crystal & symmetry & case & theory & remark & substitution energy E_sub [eV] \\
\hline
hcp Ru & - & substitutional Sb dopant, 1-in-36 replacement & r2SCAN & - & 0.89 \\
In2GaSb3 & C2/m, #12 & substitutional Zn on the Ga site, 1-in-4 replacement & PBEsol & - & 0.28 \\
Sc3In7 & P-1 & Nb substituting for Sc (next to 10 In and 2 Sc), 1 in 9 & WC & doubtful: it includes the strain energy of another functional's geometry & 1.36 \\
CaNiF6 & R-3, #148 & substitutional O on the F site, 1-in-24 replacement & r2SCAN & - & 3.04 \\
NiAs-type AlAs & P63/mmc, #194 & substitutional Mg on the Al site, 1-in-18 replacement & r²SCAN+D3(BJ) & doubtful: it includes the strain energy of another functional's geometry & -0.27 \\
HHgOF & P212121, #19 & substitutional Br on the O site, 1-in-8 replacement & HSE06+D3(BJ) & doubtful: it includes the strain energy of another functional's geometry & 1.92 \\
ordered AlP0.25As0.5Sb0.25 & Amm2, #38 & substitutional N on the As site, 1-in-12 replacement & LDA & - & -0.55 \\
MgTi2Sn & P4/mmm & In substituting for Mg, 1 in 8 & PBEsol & - & -0.34 \\
Ir4Zn3Si & I4/mmm, #139 & substitutional In on the Zn site (14-fold site), 1-in-12 replacement & r²SCAN+D3(BJ)+SOC & doubtful: it includes the strain energy of another functional's geometry & 0.48 \\
Pd5InSb & P4/mmm, #123 & substitutional Zn on the Pd site (12-fold site), 1-in-20 replacement & PET-OMat-S (machine-learned potential) & - & 0.29 \\
Ag2In & P-62m, #189 & substitutional Cd on the In site (site 1 of 2), 1-in-9 replacement & r2SCAN & doubtful: the k-mesh, or the interpolation on it, may be too coarse & -0.25 \\
Al2SiO5 & Pnnm, #58 & substitutional Li on the Si site, 1-in-4 replacement & PBEsol & - & 9.97 \\